Computed values

- Pt2PdNiSi4 (Pm, monoclinic): MACE-MPA-0 (machine-learned potential) energy of formation -0.61 eV/atom